First-principles data

Y4GaSe3 (Pm-3m)
functional: DFT (r2SCAN)
crystallographic density Dx: 5.64 g/cc
energy relative to competing phases: 4 meV atom⁻¹
DOS(EF): 0.27 per eV per atom

TmPd5Si (P4/mmm)
functional: DFT (r2SCAN)
crystallographic density Dx: 10.82 g/cc
energy relative to competing phases: -23 meV atom⁻¹
DOS(EF): 0.14 per eV per atom

Ti3Mg (Pm-3m)
functional: DFT (r2SCAN)
crystallographic density Dx: 3.82 g/cc
energy relative to competing phases: 168 meV atom⁻¹
cohesive energy (E_coh): 3.77 eV/atom
DOS(EF): 0.82 per eV per atom

Zr4YN4 (I4/m)
functional: r2SCAN+rVV10
crystallographic density Dx: 6.76 g/cc
energy relative to competing phases: 37 meV atom⁻¹
cohesive energy (E_coh): 7.08 eV/atom
DOS(EF): 0.33 per eV per atom